InGaZnO<sub>4</sub> in the amorphous phase, Ga atom (bonded to 5 O; 3.96 Å from the defect) at an O vacancy (charge 0; the missing O was bonded to 1 In and 3 Zn; nearest metals Zn at 1.6 Å, In at 1.7 Å, Zn at 1.8 Å, Zn at 2.8 Å and Zn at 3.3 Å) / r2SCAN meta-GGA (remark: not checked against measurements; a learned potential made the glass; includes a lasting rearrangement of the glass; with the core hole its sign may differ) / initial-state Ga 1s core-level binding energy shift relative to the Ga average in the defect-free film: -0.28 eV / Ga 1s binding energy shift in the initial-state approximation, relative to the same atom without the defect: -0.13 eV